According to DFT (r2SCAN), the NiErGeSi$_{2}$(111) surface in Cmmm (spin polarization neglected) has a work function of 4.0 eV.